Computed values

a free-standing (112) film of 8 cation layers cut from tetragonal (P42/nmc) Hf0.5Zr0.5O2, indexed on a 3.6 × 3.6 × 5.2 Å cell, Hf and Zr in alternate planes, with 3 H2O taken up on each face per 37 Å² cell | r2SCAN on r2SCAN+rVV10 geometries (remark: not checked against measurements; it may have no barrier to the lower form; some molecules are loosely bound and turn easily; sensitive to the arrangement of H; only metastable) | vacuum-level difference ΔE_vac between the two sides (absolute value): 0.01 eV
m-ZrO2 (110) slab in vacuum (P21/c, 8 cation layers), H2O adsorbed on both faces, 5 per 39 Å² on each | r2SCAN on r2SCAN+rVV10 geometries (remark: not checked against measurements; some molecules are loosely bound and turn easily; sensitive to the arrangement of H) | vacuum-level difference ΔE_vac between the two sides (absolute value): 0.00 eV